Computed values

rev-vdW-DF2 gives YAl3B2N6 (P3m1) (under 10 GPa pressure) a mh* (harmonic average over directions) of 0.758 m₀.

r2SCAN meta-GGA predicts that AgPbTeF (P4/nmm) (remark: doubtful) has a mh* (harmonic average over directions) of 0.706 m₀.